Ti3Au2Zn4 (C2/m) by DFT-r2SCAN -> Fermi-level density of states 0.54 per eV per atom
Ca3La5Se8 (R-3m) by r2SCAN+rVV10 -> Fermi-level density of states 0.39 per eV per atom
Hf3Ni12Zn (P4/mmm) by DFT-r2SCAN -> Fermi-level density of states 0.26 per eV per atom
Zr3Mn2In (P4/mmm) by DFT-r2SCAN -> Fermi-level density of states 0.82 per eV per atom
Au2Sn (I4/mmm) by DFT-r2SCAN -> Fermi-level density of states 0.29 per eV per atom
Mn3CrSe6 (R-3) by DFT-r2SCAN -> Fermi-level density of states 0.36 per eV per atom
Bi2SbTe3 (P-3m1) by r2SCAN+rVV10 -> Fermi-level density of states 0.016 per eV per atom
VFeP (Pnma) by DFT-r2SCAN -> Fermi-level density of states 0.24 per eV per atom
La3RuGa (Pnma) by DFT-r2SCAN -> Fermi-level density of states 0.62 per eV per atom
Zr3PdIn4 (P4/mmm) by DFT-r2SCAN -> Fermi-level density of states 0.45 per eV per atom
Nd2CdGe2 (P4/mbm) by DFT-r2SCAN -> Fermi-level density of states 0.34 per eV per atom
Ag3Au5 (P-1) by DFT-r2SCAN -> Fermi-level density of states 0.26 per eV per atom